Simulation summary

Within r²SCAN+rVV10//rev-vdW-DF2, the transfer of one chlorine atom from NiCl₂* to the surface, leaving NiCl*, on NiAl(110) (Al/Ni-terminated, 3.2 preadsorbed CH₃CH(CH₂)CH₃/nm²) (simulation cell of 0.94 nm² in the surface plane) (remark: the same calculation in rev-vdW-DF2 missed its lab check on clean surfaces' barriers) is found to have a transition-state energy relative to the separately adsorbed products of 0.60 eV and a change in apparent activation energy relative to the clean surface, both measured from the gas phase of 0.06 eV.